DFT-PBEsol gives the band of the Si-O stretch of OH bonded to Si (one mode per cell) at the reacting site after the step O-Hf(C5H5)(NMe2)(OH)* + H2O → O-Hf(C5H5)(OH)2* + HNMe2 (earlier: HfCp(NMe2)3 binds at O-H and loses NMe2 as HNMe2, then H2O replaces the grafted group's NMe2 with OH, releasing HNMe2) on OH-terminated α-cristobalite SiO₂(101) with 4.9 single Si-OH groups per nm² (1.6 nm² supercell) (remark: not checked against measurements; the product may have lower forms) an infrared intensity (per cell, field normal to the surface) of 43 km/mol.